Computed values

DFT (r2SCAN) run on In2Ga2P3As (Cm), (010) surface, 4.0 Å film finished: surface energy γ = 0.54 J/m2
DFT (PBEsol) run on RbAgI₂ (I4̄m2, no. 119) finished: computed E_g = 2.05 eV
DFT-LDA run on ScZr₄N₅ (I4/m, no. 87), (110) facet, thickness t = 15.2 Å finished: work function Φ = 2.71 eV
DFT (r2SCAN) run on Ta₂NbW₅ (I4/mmm, no. 139), (100) facet, thickness t = 4.5 Å finished: mean nearest-neighbour (NN) spacing = 2.638 Å, film thickness measured between the outermost atomic centers = 2.539 Å, closest atom–atom distance = 2.566 Å